First-principles data

Sn6AsP5 in Cm by r2SCAN+rVV10 => P–neighbour distance averaged over the 3 closest atoms 2.556 angstrom, As–neighbour distance averaged over the 3 closest atoms 2.645 angstrom
Ge4AsP3Se4 in P1 by r2SCAN+D3(BJ) => P–neighbour distance averaged over the 3 closest atoms 2.342 angstrom